DFT results

scheelite LuNbO₄ (#88)
functional: PBEsol
volume: 11.7 Å³/atom

ullmannite-type IrSbSe (P213)
functional: PBEsol
volume: 19.7 Å³/atom

tetragonal Hf₄NiSi (#124)
functional: r2SCAN
volume: 18.2 Å³/atom

triclinic Cd₂Zn₃HgS₅Te (#1)
functional: r2SCAN
volume: 23.7 Å³/atom